Relaxed structures from a DFT study of one Sc atom on free-standing monolayer 1H-WSe2 with O in place of one Se of the upper face

They can include metastable forms and reference structures, such as a clean host or a free molecule. Learned potentials proposed many of the starting structures, and made any amorphous part.

A slab (OScSe53W27, net moment 1 μB), relaxed in r2SCAN+rVV10:
82
Lattice="14.8463 8.5715 0 -14.8463 8.5715 0 0 0 17" pbc="T T F"
Sc 0.004 15.438 6.068
Se -0.008 0.615 6.824
Se -11.527 8.584 7.419
Se 11.519 8.587 7.42
Se -4.975 2.873 7.535
Se 4.968 2.872 7.533
Se -1.718 2.959 7.458
Se 1.709 2.957 7.456
Se -0.004 5.756 7.539
Se -8.235 8.567 7.545
Se 8.228 8.567 7.545
Se -1.705 14.173 7.458
Se 1.705 14.168 7.459
Se -4.983 14.262 7.523
Se 4.978 14.261 7.524
Se -6.592 5.712 7.569
Se -3.314 5.737 7.57
Se 3.307 5.736 7.57
Se 6.586 5.711 7.568
Se -4.952 8.563 7.591
Se -1.659 8.561 7.599
Se 1.653 8.561 7.599
Se 4.946 8.562 7.592
Se -6.596 11.417 7.569
Se -3.297 11.389 7.587
Se -0.003 11.367 7.558
Se 3.292 11.387 7.588
Se 6.59 11.416 7.57
W -1.556 0.934 8.95
W 1.546 0.931 8.946
W 0.002 15.231 9.028
W -0.004 3.803 9.13
W -11.566 6.683 9.116
W 11.56 6.687 9.115
W -3.315 3.806 9.201
W 3.307 3.804 9.199
W -1.652 6.648 9.245
W 1.645 6.647 9.245
W -8.258 6.664 9.212
W 8.253 6.663 9.211
W -9.927 9.521 9.164
W -6.611 9.518 9.24
W 6.605 9.517 9.241
W 9.92 9.522 9.166
W -1.613 12.338 9.236
W 1.609 12.336 9.237
W -8.247 12.374 9.227
W -4.944 12.381 9.224
W 4.939 12.38 9.226
W 8.241 12.375 9.229
W -4.956 6.658 9.253
W 4.95 6.657 9.252
W -3.309 9.507 9.266
W -0.003 9.507 9.262
W 3.303 9.506 9.267
O -0.004 17.076 9.858
Se -11.702 8.589 10.737
Se 11.694 8.59 10.739
Se -1.604 2.724 10.755
Se 1.596 2.721 10.753
Se -9.959 5.751 10.844
Se 9.954 5.752 10.843
Se -1.609 14.362 10.788
Se 1.605 14.358 10.79
Se -0.003 5.641 10.88
Se -6.625 5.706 10.9
Se -3.298 5.674 10.906
Se 3.291 5.672 10.905
Se 6.619 5.705 10.899
Se -1.655 8.544 10.926
Se 1.649 8.543 10.927
Se -8.308 8.571 10.872
Se -4.972 8.561 10.923
Se 4.966 8.559 10.923
Se 8.301 8.57 10.872
Se -9.918 11.394 10.866
Se -6.597 11.433 10.898
Se -3.296 11.443 10.907
Se -0.003 11.418 10.932
Se 3.29 11.441 10.908
Se 6.591 11.432 10.9
Se 9.911 11.395 10.868
